Calculated properties

## MgV6O15 [Cm]
r2SCAN+U results
states at the Fermi level: 0.051 per eV per atom

## SrYGa3 [Cmcm]
DFT (r2SCAN) results
states at the Fermi level: 0.41 per eV per atom

## MgAgZn4 [F-43m]
DFT (r2SCAN) results
states at the Fermi level: 0.24 per eV per atom

## ScZrPdAu [Pmm2]
DFT (r2SCAN) results
states at the Fermi level: 0.73 per eV per atom

## Na2Rh3O6 [C2/m]
DFT (r2SCAN) results
states at the Fermi level: 0.32 per eV per atom

## AgInSe2 [R3m]
r2SCAN+rVV10 results
states at the Fermi level: 0.18 per eV per atom

## Ca3MgAu6Ge4 [Imm2]
DFT (r2SCAN) results
states at the Fermi level: 0.22 per eV per atom

## Mn3Ga4 [C2/m]
DFT (r2SCAN) results
states at the Fermi level: 0.48 per eV per atom

## Ba4Pt2Au [I-42d]
DFT (r2SCAN) results
states at the Fermi level: 0.54 per eV per atom

## Ca2Rh4IrB4 [Fmmm]
DFT (r2SCAN) results
states at the Fermi level: 0.36 per eV per atom

## Sr3Sc2HfAs6 [C2/m]
r2SCAN+rVV10 results
states at the Fermi level: 0.40 per eV per atom

## Au4GaSnSb2 [I4/mmm]
DFT (r2SCAN) results
states at the Fermi level: 0.40 per eV per atom